First-principles data

We ran LDA on CoNi in P4/nmm, No. 129 and found that its atomic orbital magnetic moment (most magnetic element) is 0.071 Bohr magnetons.
When inverse Heusler Fe₂CoSi in F4̄3m, No. 216 is calculated with LDA, the atomic orbital magnetic moment (most magnetic element) is 0.024 Bohr magnetons.
We ran PBEsol on NbCoNiAl in F4̄3m, No. 216 (biaxial ε∥ = -1.5%, (001) plane) and found that its atomic orbital magnetic moment (most magnetic element) is 0.024 Bohr magnetons, its energy difference ΔE with respect to the unstrained lattice is 2.150 meV/atom and its mean in-plane stress σ∥ (positive = tensile) is -1.602 GPa.
We ran rVV10 on FeNi₂Ga in P4/mmm, No. 123 (under an applied pressure of 5 GPa) and found that its atomic orbital magnetic moment (most magnetic element) is 0.084 Bohr magnetons.
We ran LDA on Co₂AgCu in P4mm, No. 99 and found that its atomic orbital magnetic moment (most magnetic element) is 0.057 Bohr magnetons.
When FeB in Cmcm, No. 63 (uniaxial ε_[010] = +1.5%, ε⊥ = 0) is calculated with LDA, the atomic orbital magnetic moment (most magnetic element) is 0.042 Bohr magnetons.
We ran LDA on FeNiCu₂ in P4mm, No. 99 and found that its atomic orbital magnetic moment (most magnetic element) is 0.075 Bohr magnetons.
We ran r2SCAN on SrMnP in P4/nmm, No. 129 (under an applied pressure of 3 GPa) (remark: doubtful) and found that its atomic orbital magnetic moment (most magnetic element) is 0.021 Bohr magnetons.